formula & symmetry & method & density [g/cm³] & energy above competing phases [meV/atom] & cohesive energy [eV/atom] & states at Fermi level [per eV per atom] \\
\hline
Nb2CO2 & P-3m1 & r2SCAN+rVV10 & 6.54 & 133 & 7.23 & 0.19 \\